Computed values

When GaMnSr2Te5 (Cmc2_1, #36) (T/K = 300) is calculated with r2SCAN+rVV10, the cubic force at classical thermal amplitudes (% of harmonic) is 23, the Γ_4ph as a percentage of Γ_total for heat-carrying phonons is 13 and the coherence contribution to lattice thermal conductivity in percent is 18. When NaZn(CO3)(OH) (Pc, #7) (T/K = 300) is calculated with r²SCAN, the frequency at 50% cumulative lattice thermal conductivity for 100 nm grains is 66 1/cm and the frequency at 90% cumulative lattice thermal conductivity for 100 nm grains is 204 1/cm. We ran r2SCAN+rVV10 on Y2LaCs3S6 (C2/m, #12) (T/K = 300) and found that its cubic force at classical thermal amplitudes (% of harmonic) is 19, its Γ_4ph as a percentage of Γ_total for heat-carrying phonons is 10 and its coherence contribution to lattice thermal conductivity in percent is 5. When hole carriers in InBiS2 (R-3m, #166) is calculated with HSE06 + SOC, the thermopower at 900 K for a doping level of 1e+18 cm⁻³ is -5 μV K⁻¹, the thermopower at 900 K for a doping level of 1e+19 cm⁻³ is -5 μV K⁻¹, the thermopower at 900 K for a doping level of 1e+20 cm⁻³ is -5 μV K⁻¹ and the thermopower at 900 K for a doping level of 1e+21 cm⁻³ is -6 μV K⁻¹.